transition-state theory on HSE06-D3(BJ)//r2SCAN+rVV10 run on NH2/NH-terminated amorphous Si3N4 (4.3 NH2/nm², 4.3 NH/nm²), reaction N-H* + ZrCp(NMe2)3 → N-Zr(NMe2)3* + CpH (ZrCp(NMe2)3 = (cyclopentadienyl)tris(dimethylamido)zirconium), surface cell area 1.16 nm², p = 10 Pa (remark: r2SCAN+rVV10 missed its lab check on sticking probabilities; its edge-sharing tetrahedra may be unusually reactive; one patch of a glass that a learned potential made; the slab has a lower form; with estimated vibrations) finished: log10 of the first-order rate constant for reaction of the adsorbed species, in s⁻¹, at 250 °C = -3.1
r2SCAN+rVV10 run on B2H6-adsorbed α-cristobalite SiO2 (101) surface, 4.9 single silanol groups/nm², molecular adsorption, coverage 0.61 nm⁻² finished: deformation energy of the surface = 0.03 eV, deformation energy of the adsorbate = 0.00 eV, ΔE_int of the deformed adsorbate and slab = -0.32 eV, dispersion component of the adsorption energy from the nonlocal correlation functional = -0.15 eV
PBEsol run on single Cu adatom at an A-type step on Cu(111) with Ag in every other edge site (remark: the same calculation in r2SCAN+rVV10 missed its lab check on metal adatoms; the added element's arrangement is assumed) finished: step-foot adsorption energy, E_ads = E(slab+atom) − E(slab) − E(atom) = -3.704 eV
PBEsol on r2SCAN geometries run on Ni-site Mo in amorphous Ni55W45, mean of the per-site values (remark: not checked against measurements; a learned potential made the glass; only 1 site gave a value; sites were chosen for an easy hop of the host's atom) finished: E_m into a neighbouring V_Ni = 0.18 eV
B2GP-PLYP-D3(BJ)//ωB97X-D3(BJ) run on gaseous Mo(OAc)3, name: tris(acetato)molybdenum (remark: not checked against measurements) finished: ionisation energy (vertical) = 8.03 eV, adiabatic ionization energy (AIE) = 7.17 eV, electron affinity (adiabatic) = 0.74 eV, vertical detachment energy of the anion = 2.97 eV
LAK on r2SCAN geometries run on amorphous Ga-Zn-O with Ga:Zn = 1:5, O atom (bonded to 1 Ga and 2 Zn; 3.16 Å from the defect) at an O vacancy holding one H (charge -1; as H on metal; the missing O was bonded to 4 Zn; nearest metals Zn at 1.8 Å, Zn at 1.8 Å, Zn at 2.2 Å, Zn at 2.7 Å and Zn at 3.3 Å) (remark: such values missed their lab check; a learned potential made the glass; metals trap two of the electrons, and in HSE06 such forms are almost never as stable as charge +1) finished: oxygen-17 quadrupolar coupling C_Q = 4.67 MHz
HISS run on one N atom replacing one O atom in a-InGaZnO4 at a reduced density of 5.53 g/cm³, E_F at CBM, vs. ½N2 and ½O2, original O-site coordination: 1 Zn (1.96 Å) + 2 In (2.05, 2.07 Å) (remark: a learned potential made the glass; not checked against measurements, and a related check on crystals missed; one site in one model) finished: E_form, charge state -1 = 3.64 eV
LDA run on wurtzite-structure AlN containing 25 at.% zinc and 12.5 at.% tantalum relative to total cations, fully relaxed, single Al30Zn12Ta6N48 SQS, single domain (remark: not checked against measurements) finished: piezoelectric modulus e33 = 1.98 C/m², piezoelectric modulus e31 = -0.52 C/m², piezoelectric modulus e15 = -0.30 C/m², e31,f = -1.39 C/m²
r²SCAN run on Ni substitutionals on Ti sites at the (011) TB in C54 TiSi2, 3.53 solute atoms per nm², axes named a < b < c finished: minimum Ni-Si internuclear distance = 2.45 angstrom, additional expansion perpendicular to the boundary plane vs. the clean boundary = -0.08 angstrom
r2SCAN with semicore states run on amorphous In-Ga-Zn oxide (In:Ga:Zn = 2:2:1), Ga atom (bonded to 4 O at 1.82 to 1.86 Å), defect-free, quenched sample 1 (remark: such values missed their lab check; a learned potential made the glass) finished: nuclear quadrupole coupling constant C_Q of ⁷¹Ga = -15.7 MHz
r²SCAN run on diamond-cubic Ge (Fd-3m, cubic), copper on a lattice site, defect charge -3, lattice constants taken from experiment (remark: such values missed their lab check; one k-point can split like atoms by about 0.3 eV) finished: initial-state Ge 2p core-level binding energy shift relative to the pristine crystal, averaged over 3 atoms at 2.3 Å from the defect center (lower value of 2 inequivalent site types at that distance) = -1.37 eV, Ge 2p BE shift vs. defect-free bulk in the initial-state approximation (single atom 2.3 Å from the defect centre, higher-valued of 2 environments at this distance) = -1.30 eV, initial-state E_B(defective) − E_B(pristine) for Ge 2p, averaged over 3 atoms 3.9 Å from the defect center = -0.71 eV, initial-state E_B(defective) − E_B(pristine) for Ge 2p, averaged over 9 atoms 4.0 Å from the defect center = -0.72 eV
LDA run on Ge-doped monoclinic ZrO2 (P21/c) with 6.25% of cation sites substituted, film constrained in plane to the (001) net of the polar phase, biaxially strained by -3%, own lowest-energy orientation, alloy modeled by one Zr30Ge2O64 SQS (remark: not checked against measurements) finished: energy difference from the polar Pca2_1 film, E − E_film(Pca2_1) = -41.9 meV per formula unit
r2SCAN on HSE06 geometries run on monoclinic HfO2 (P21/c), vacancy of O next to a vacancy of O, charge -3, spin 1/2, on the O site with 4 Hf at a mean 2.20 Å and the O site with 4 Hf at a mean 2.20 Å, about Ci symmetry, nucleus: Hf with 6 O at 2.07 to 2.28 Å, with the most spin, mean of 2 alike finished: Voronoi spin population of the atom = 0.132 electrons
HSE06 (partly with r2SCAN force constants) + T-matrix and Boltzmann transport run on alpha-Al2O3 (R-3c, rhombohedral), niobium-on-aluminum substitution, +2 charge state, 1 × 10²⁰ defects per cm³, excluding scattering by free carriers, isotropic average (remark: the same calculation in r2SCAN missed its lab check on dopants that give free carriers; the defect's scattering is probably a little low; may not be converged in the phonon mesh) finished: lattice thermal conductivity suppression (1 − κ_L/κ_L,0) at 300 K = 28 %, 1/κ_defective − 1/κ_pristine at 300 K = 10 m K/kW
r2SCAN-D4//ωB97X-D3(BJ) run on gas-phase dissociative electron attachment e⁻ + Ni(dmamp)2 → Ni(dmamp)⁻ + dmamp, dmamp: 1-dimethylamino-2-methyl-2-propoxo (remark: not checked against measurements; the double hybrid and the other functionals disagree; a ground state's spin is unsure) finished: thermochemical threshold at 0 K = 4.03 eV
rev-vdW-DF2 run on CH on the Al-terminated (110) surface of Al3Ta finished: shortest interfacial C–Al bond, adsorbate C to surface Al = 1.93 angstrom, shortest interfacial C–Ta bond, adsorbate C to surface Ta = 2.28 angstrom, d(C–H) in the adsorbate = 1.09 angstrom